First-principles data

## a-HfSiO$_{4}$, reaction Hf-O + CH3OH → Hf-OCH3 + H-O of one molecule with one Hf-O bond, one representative 2.11 Å bond, the attacked hafnium having 6 O neighbours and the leaving O having 1 Si and 2 Hf neighbours at 92° and 135° from the bond, in the reacted configuration
r2SCAN+rVV10 results
remark: a learned potential made the glass; other bonds change too; the attacked bond doesn't fully break
interatomic distance from the attacked Hf center to the leaving-group O: 2.38 Å
Hf–O distance (attacked atom to the molecule's O): 2.22 Å
separation between the incoming molecule's O and the transferred H: 2.29 Å
distance between the leaving-group oxygen and the transferring hydrogen: 0.98 Å